Computed values

crystal & functional & remark & refractive index n at λ = 1550 nm \\
\hline
a-S-Si-Ag (24 at.% Si and 20 at.% Ag, balance S) & r2SCAN with HSE06's shift & a learned potential made the glass & 2.206 \\
a-Se-Te-Ge-Sb (39 at.% Te, 11 at.% Ge and 11 at.% Sb, balance Se) & r2SCAN with HSE06's shift & a learned potential made the glass & 3.717 \\
a-Te-Se-Ge (26 at.% Se and 5 at.% Ge, balance Te) & r2SCAN with HSE06's shift & a learned potential made the glass & 4.457 \\
a-Sb-Se-As-Ge (35 at.% Se, 20 at.% As and 10 at.% Ge, balance Sb) & r2SCAN with HSE06's shift & a learned potential made the glass & 4.137 \\
a-Se-Ge-Sn (36 at.% Ge and 9 at.% Sn, balance Se) & r2SCAN with HSE06's shift & a learned potential made the glass & 3.199 \\
a-Te-Ge-Se (18 at.% Ge and 13 at.% Se, balance Te) & r2SCAN with HSE06's shift & a learned potential made the glass & 4.081 \\
a-Se-Si-In-As (36 at.% Si, 9 at.% In and 6 at.% As, balance Se) & r2SCAN with HSE06's shift & a learned potential made the glass & 2.597 \\
a-Se-Ge-In (23 at.% Ge and 11 at.% In, balance Se) & r2SCAN with HSE06's shift & a learned potential made the glass & 2.534 \\